NaGaSeTe in P4mm by r²SCAN -> density of states within about 0.2 eV of the Fermi energy 0.315 states/eV per atom, mean Fermi velocity ⟨vF⟩ 8.143 10⁵ m/s
rhombohedral SnTe in R-3m, No. 166, in the GeTe lattice by GGA-PBEsol (remark: doubtful) -> density of states within about 0.2 eV of the Fermi energy 0.117 states/eV per atom
tetragonal LaRhSi3 in I4mm, No. 107 by GGA-PBE -> density of states within about 0.2 eV of the Fermi energy 0.364 states/eV per atom, Drude ħω_p (rms average over x, y and z) 4.050 eV, basal-plane Drude plasma energy ħω_p 4.188 eV, bare c-axis plasma frequency ωp,c 3.759 eV, orientation-averaged ρλ product 17.34 10⁻¹⁶ Ω m², basal-plane ρλ 16.49 10⁻¹⁶ Ω m²
cubic Si4GeC3 in P-43m, No. 215, uniaxially strained by +1% along [111] by r²SCAN (remark: doubtful) -> density of states within about 0.2 eV of the Fermi energy 0.083 states/eV per atom